With PBE, we obtain for a neutral Al vacancy ($\mathrm{V_{Al}}$) in MgAl$_{2}$ (I4/mmm, #139) (27-atom cell, Mg-rich) an energy of formation of 0.7 eV.